Simulation summary

Compound, Case, Functional, Remark, Result
(2×1)-reconstructed Si(100) surface with each dimer atom capped by a single H, "band of the rock of CH3 bonded to O (4 modes per cell) at the reacting site after the step Si-H* + Si(nPr)(OMe)3 → Si-Si(nPr)(OMe)2* + MeOH, cell area 1.2 nm²", PBEsol, the product may have lower forms, intensity-weighted band centre (harmonic) 1149 1/cm
hydroxylated (101) face of α-cristobalite SiO2 with 4.9 OH nm⁻² present as single silanols, "band of the antisymmetric Si-O stretch of O bonded to two Si (one mode per cell) at the reacting site after the step O-SiH2I* + H2O → O-SiH2(OH)* + HI (earlier: SiH2I2 binds at O-H and loses I as HI), cell area 1.6 nm²", PBEsol, such values missed their lab check in r2SCAN+rVV10; the product may have lower forms, harmonic vibrational wavenumber ν̃ 1152 1/cm
theta-aluminum(III) oxide, "nitrogen-on-oxygen substitution adjacent to an aluminum vacancy defect (N_O–Vac_Al), charge +3, at a 3-fold site of O, Cs symmetry, local vibrational mode: the highest of 2", HSE06 at r2SCAN's lattice, "its lab check passed, but had no case like this", ω_harm 1231 1/cm
"hydroxylated m-HfO2(-111) surface (OH coverage: 2.3 nm⁻² terminal, 2.3 nm⁻² bridging)", "band of the antisymmetric Hf-O stretch of O bonded to two Hf (mixed with the antisymmetric Hf-O stretch of O bonded to three Hf; one mode per cell) at the reacting site after the step O-H* + O-HfCl3* → (O)2HfCl2* + HCl (earlier: HfCl4 binds at O-H and loses Cl as HCl), cell area 1.3 nm²", rev-vdW-DF2, such values missed their lab check in r2SCAN+rVV10; the product may have lower forms, harmonic vibrational wavenumber ν̃ 796 1/cm